DFT (PBEsol) gives a sheet of MgCdCl4 (+4% uniaxial strain in its plane, at right angles to a shortest lattice vector, other dimensions held) an ionization energy of 7.85 eV.

hybrid DFT (HSE06) predicts that a nanosheet of antimony tritelluride (Sb2Te3) has an ionization energy of 5.15 eV.

PBEsol+D3 predicts that a nanosheet of gallium(II) telluride (GaTe) has an ionization energy of 5.00 eV.

hybrid DFT (HSE06) predicts that a nanosheet of ZrSSe (remark: doubtful) has an ionization energy of 6.21 eV.

WC gives a nanosheet of arsenic(III) telluride (As2Te3) an ionization energy of 4.62 eV.

DFT (LDA) predicts that a nanosheet of GaBiTe3 (remark: doubtful) has an ionization energy of 5.05 eV.

DFT (PBE) gives a nanosheet of ordered WS1.5Se0.5 (remark: doubtful) an ionization energy of 5.63 eV.

PBEsol+D3 gives a nanosheet of gallium(II) selenide (GaSe) an ionization energy of 5.88 eV.

MS2 gives a nanosheet of molybdenum(IV) selenide (MoSe2) (at the lattice parameters of MoS2) an ionization energy of 5.27 eV.

DFT (PBE) gives a sheet of ZrSe2 (+6% uniaxial strain in its plane, at right angles to a shortest lattice vector, other dimensions held) an ionization energy of 5.60 eV.

rev-vdW-DF2 predicts that a nanosheet of CaH4ZnO4 (+0.5% in-plane biaxial strain) has an ionization energy of 4.41 eV.

DFT (LDA) predicts that a nanosheet of GST-124 (GeSb2Te4) has an ionization energy of 5.11 eV.

rSCAN gives a sheet of HfSeS (remark: doubtful) an ionization energy of 6.19 eV.

PBE+D3(BJ)+SOC gives a nanosheet of indium(II) telluride (InTe) (at the lattice parameters of InSe) an ionization energy of 4.48 eV.

hybrid DFT (HSE06) gives a nanosheet of ordered As2Se1.5S1.5 (uniaxial strain of -1% parallel to the shortest primitive vector) (remark: doubtful) an ionization energy of 6.20 eV.

DFT (r2SCAN) predicts that a nanosheet of ordered MoTe1.5S0.5 (+4.8% in-plane biaxial strain) (remark: doubtful) has an ionization energy of 4.80 eV.

DFT (PBE) gives a nanosheet of Cd2PCl (εyy = +2.4%, other strain components zero, y in-plane and ⊥ shortest lattice vector) (remark: doubtful) an ionization energy of 4.61 eV.

DFT (PBE) predicts that a sheet of Zr2SnPtS8 has an ionization energy of 6.57 eV.

DFT (PBEsol) gives a sheet of CdCl2 (+1% uniaxial strain in its plane, at right angles to a shortest lattice vector) an ionization energy of 7.89 eV.

HSEsol predicts that a nanosheet of Sc2SeTe2 has an ionization energy of 5.85 eV.

DFT (r2SCAN) predicts that a nanosheet of Bi5SbSeTe8 (-1% in-plane biaxial strain) has an ionization energy of 5.39 eV.

SCAN gives a sheet of Bi3SbTe6 (+2% uniaxial strain along a shortest lattice vector) an ionization energy of 5.44 eV.

DFT (PBE) gives a sheet of CrSiTe3 (+1% biaxial strain in its plane) an ionization energy of 5.11 eV.

DFT (PBE) gives a nanosheet of ScAsSe2Te (remark: doubtful) an ionization energy of 5.39 eV.

hybrid DFT (HSE06) predicts that a nanosheet of hafnium trisulphide (HfS3) (+0.8% in-plane biaxial strain) has an ionization energy of 6.54 eV.

HSE03 gives a nanosheet of Mn2AsPO6 (remark: not the ground state; doubtful) an ionization energy of 5.88 eV.

DFT (PBE) predicts that a nanosheet of germanium monoselenide (GeSe) (-1% in-plane biaxial strain) has an ionization energy of 4.37 eV.

DFT (r2SCAN) predicts that a sheet of In2SeS (+3% biaxial strain in its plane) (remark: doubtful) has an ionization energy of 6.30 eV.

DFT (LDA) gives a nanosheet of Ga4N3Cl3 (uniaxial strain of -1% parallel to the shortest primitive vector) (remark: doubtful) an ionization energy of 6.76 eV.

DFT (r2SCAN) predicts that a nanosheet of bismuth trisulfide (Bi2S3) (-2% in-plane biaxial strain) has an ionization energy of 6.05 eV.

HSEsol gives a nanosheet of ordered In0.5Ga0.5Se (remark: doubtful) an ionization energy of 6.63 eV.

DFT (PBE) gives a nanosheet of ordered W0.5Mo0.5S2 an ionization energy of 5.84 eV.